Simulation summary

[r2SCAN-D4//ωB97X-D3(BJ)] dissociative electron ionisation of an isolated V(NH2)2 molecule into V(NH2)⁺, neutral NH2 and 2 outgoing electrons (remark: not checked against measurements): thermochemical threshold energy at 0 K = 10.32 eV
[ωB97M-V//ωB97X-D3(BJ)] dissociative electron ionisation of an isolated La(SH)2 molecule into La(SH)⁺, neutral SH and 2 outgoing electrons (remark: not checked against measurements): thermochemical threshold energy at 0 K = 9.33 eV
[r2SCAN-D4//ωB97X-D3(BJ)] the gas-phase dissociative ionization e⁻ + HfCpH3 → HfCpH2⁺ + H + 2 e⁻ (remark: not checked against measurements): thermochemical threshold energy at 0 K = 9.65 eV
[PBE0-D3(BJ)//ωB97X-D3(BJ)] gas-phase dissociative ionization e⁻ + HMe-amd → Me-amd⁺ (rearranged) + H + 2 e⁻, parent molecule: N,N'-dimethylacetamidine: thermochemical threshold energy at 0 K = 12.08 eV
[B2GP-PLYP-D3(BJ)//ωB97X-D3(BJ)] gas-phase dissociative electron attachment e⁻ + YCl3(OMe2) → YCl2(OMe2) + Cl⁻ (remark: not checked against measurements): thermochemical threshold energy at 0 K = 2.15 eV
[r2SCAN-D4//ωB97X-D3(BJ)] electron-impact fragmentation of ReOF4 gas into the cation ReF4⁺ and the atomic anion O⁻ (remark: not checked against measurements): thermochemical threshold energy at 0 K = 14.68 eV
[ωB97M-V//ωB97X-D3(BJ)] the gas-phase dissociative ionization e⁻ + MeCN → CH2CN⁺ + H + 2 e⁻, parent molecule: acetonitrile: thermochemical threshold energy at 0 K = 14.28 eV
[r2SCAN-D4//ωB97X-D3(BJ)] the gas-phase dissociative electron attachment e⁻ + Si(nBu)Cl3 → Si(nBu)Cl2⁻ + Cl (remark: not checked against measurements): thermochemical threshold energy at 0 K = 2.67 eV
[r2SCAN-D4//ωB97X-D3(BJ)] gas-phase dissociative ionization e⁻ + GaMe(hfac) → Ga(hfac) + CH3⁺ + 2 e⁻, hfac: hexafluoroacetylacetonato (remark: not checked against measurements): thermochemical threshold energy at 0 K = 11.55 eV
[CCSD(T)//ωB97X-D3(BJ)] electron-impact fragmentation of SOCl2 gas into the cation SOCl⁺ and the atomic anion Cl⁻ (remark: not checked against measurements): thermochemical threshold energy at 0 K = 8.07 eV
[ωB97M-V//ωB97X-D3(BJ)] the gas-phase dissociative ionization e⁻ + SbCl2(NCO) → SbCl2 + NCO⁺ + 2 e⁻ (remark: not checked against measurements): thermochemical threshold energy at 0 K = 14.98 eV
[r2SCAN-D4//ωB97X-D3(BJ)] gas-phase dissociative electron attachment e⁻ + Hdmae → NMe2⁻ + CH2CH2OH, parent molecule: 2-dimethylaminoethanol (remark: not checked against measurements): thermochemical threshold energy at 0 K = 2.59 eV
[PBE0-D3(BJ)//ωB97X-D3(BJ)] gas-phase dissociative ionization e⁻ + PMe → P + CH3⁺ + 2 e⁻ (remark: not checked against measurements): thermochemical threshold energy at 0 K = 12.80 eV
[PBE0-D3(BJ)//ωB97X-D3(BJ)] fragmentation of gaseous InF(NH2)2 into InF(NH2) and NH2⁻ upon electron capture (remark: not checked against measurements): thermochemical threshold energy at 0 K = 2.29 eV
[PBE0-D3(BJ)//ωB97X-D3(BJ)] gas-phase dissociative electron attachment e⁻ + IrCp(PF3) → Ir(PF3)⁻ + Cp (remark: not checked against measurements; a ground state's spin is unsure): thermochemical threshold energy at 0 K = 2.14 eV
[PBE0-D3(BJ)//ωB97X-D3(BJ)] gas-phase dissociative electron attachment e⁻ + SiCl(NMe2)3 → SiCl(NMe2)2 + NMe2⁻ (remark: not checked against measurements): thermochemical threshold energy at 0 K = 3.58 eV